With DFT (r2SCAN), we obtain for Au<sub>4</sub>TiMg(010) surface (Cmmm) (slab thickness = 8.6 Å) (remark: doubtful) an extent of the slab's atomic coordinates along the surface normal of 7.255 Å.
Calculations on Sb substituting for Pb (site 2 of 7) in Pb7SnSe3Te5 (P1) (1 in 14) with DFT (r2SCAN) yield a lattice constant a of 4.527 Å, a lattice constant b of 7.846 Å, a unit-cell parameter c of 15.48 Å, an average nearest-neighbor distance at the 6-coordinate dopant site of 3.105 Å and a relative change in volume per atom of -0.010 %.